DFT results

| compound | functional | SiO2-equivalent thickness [nm] |
|---|---|---|
| 3.2 nm HfO₂/1.4 nm SiO₂ stack with 4-fold coordinated fluorine next to yttrium in the HfO₂ | GGA-PBEsol | 2.12 |